formula & symmetry & method & remark & result \\
\hline
Sb4 W5 & I4/m, #87 & DFT-r2SCAN & - & elastic constant (C13) 60.2 GPa; elastic constant (C33) 102 GPa \\
Fe1 Hf1 Mn1 Ti1 & P4mm, #99 & DFT-r2SCAN & - & elastic constant (C66) 24.5 GPa \\
Co4 Cu1 Hf1 & F$\bar{4}$3m, #216 & DFT-r2SCAN & - & elastic constant (C44) 53.6 GPa \\
Al7 Pt1 Sr2 & P$\bar{4}$m2, #115 & DFT-r2SCAN & - & elastic constant (C44) 13.5 GPa \\
Fe1 Rh1 Ti6 & I4/mmm, #139 & DFT-r2SCAN & - & elastic constant (C12) 102 GPa \\
Fe1 Si2 & C2/m, #12 & DFT-r2SCAN & - & elastic constant (C55) 109 GPa; elastic constant (C15) 67.5 GPa; elastic constant (C25) -17.8 GPa \\
TiVBi & I4/mmm & r2SCAN+rVV10 & elastically unstable & elastic constant (C11) 106 GPa; elastic constant (C12) 45.3 GPa \\
full-Heusler Mn$_{2}$TiAl & - & DFT-r2SCAN & - & elastic constant (C11) 172 GPa; elastic constant (C12) 65.6 GPa \\
Mg3 Mn1 Pd4 & P4/mmm, #123 & DFT-r2SCAN & - & elastic constant (C66) 52.6 GPa \\
HoVO3 & P21/c & r2SCAN+U & - & elastic constant (C44) 98.9 GPa; elastic constant (C55) 117 GPa; elastic constant (C66) 83.0 GPa; elastic constant (C15) 13.8 GPa; elastic constant (C25) -6.7 GPa; elastic constant (C35) 1.8 GPa \\
Co1 Ni1 Zn4 & Cmmm, #65 & DFT-r2SCAN & - & elastic constant (C23) 10.4 GPa \\
C1 Eu2 N2 O2 & P$\bar{3}$m1, #164 & DFT-r2SCAN & elastically unstable & elastic constant (C44) -17.8 GPa; elastic constant (C14) 3.5 GPa \\
As1 Ba2 Te4 & P2$_{1}$/m, #11 & r2SCAN+rVV10 & - & elastic constant (C15) -1.2 GPa \\
Ga4 Pt2 Zn1 & R$\bar{3}$m, #166 & DFT-r2SCAN & - & elastic constant (C14) -2.4 GPa \\
Mg2 Mn1 S6 Ti2 & C2/m, #12 & DFT-r2SCAN & - & elastic constant (C46) 4.9 GPa \\
Ge4 La2 Mn1 & Amm2, #38 & DFT-r2SCAN & - & elastic constant (C12) 28.1 GPa \\
Au2 Sc1 Y2 & P4/mbm, #127 & DFT-r2SCAN & - & elastic constant (C66) 31.4 GPa \\
V5Cr3 & P4/mmm & DFT-r2SCAN & - & elastic constant (C44) 45.3 GPa; elastic constant (C66) 35.7 GPa \\
Fe7 Hf2 & C2/m, #12 & DFT-r2SCAN & - & elastic constant (C33) 223 GPa \\
Ba1 Ge1 Pt2 Sb1 & P2$_{1}$/m, #11 & DFT-r2SCAN & - & elastic constant (C44) 31.9 GPa; elastic constant (C15) 3.9 GPa; elastic constant (C25) -5.4 GPa \\
Ca2 Ga3 Ni4 Si1 & P$\bar{4}$m2, #115 & DFT-r2SCAN & - & elastic constant (C66) 29.7 GPa \\
Ir1 La6 Te5 & C2/m, #12 & r2SCAN+rVV10 & - & elastic constant (C44) 35.7 GPa; elastic constant (C55) 40.2 GPa; elastic constant (C66) 28.3 GPa; elastic constant (C25) 11.3 GPa \\
Co1 Ni1 Te6 & R$\bar{3}$, #148 & DFT-r2SCAN & - & elastic constant (C44) 14.6 GPa \\
As1 Cr1 P1 & C2/m, #12 & DFT-r2SCAN & - & elastic constant (C12) 5.2 GPa \\
CaLa2Pt4Ge3 & P-4m2 & DFT-r2SCAN & - & elastic constant (C44) 8.1 GPa \\
Al1 Ge3 Sr2 Zn4 & P$\bar{4}$m2, #115 & DFT-r2SCAN & - & elastic constant (C12) 40.5 GPa \\
Co2 Fe2 Y1 & I4/mmm, #139 & DFT-r2SCAN & - & elastic constant (C44) 29.1 GPa \\
Pd3 Sr3 Zn8 & Immm, #71 & DFT-r2SCAN & - & elastic constant (C22) 36.5 GPa \\
C1 Ni1 O5 & P1, #1 & r2SCAN+U+rVV10 & - & elastic constant (C44) 9.6 GPa; elastic constant (C55) 8.6 GPa; elastic constant (C66) 42.2 GPa; elastic constant (C14) -3.2 GPa; elastic constant (C15) -0.8 GPa; elastic constant (C16) -3.8 GPa \\
Mn2C & P-31m & DFT-r2SCAN & - & elastic constant (C11) 280 GPa; elastic constant (C12) 135 GPa; elastic constant (C13) 94.0 GPa; elastic constant (C33) 274 GPa; elastic constant (C44) 57.1 GPa; elastic constant (C15) 15.6 GPa \\
B3 Nb1 Ni1 & Cmcm, #63 & DFT-r2SCAN & - & elastic constant (C55) 140 GPa; elastic constant (C66) 93.2 GPa \\
Sr2Ag7Ga & P-4m2 & DFT-r2SCAN & - & elastic constant (C44) 5.0 GPa \\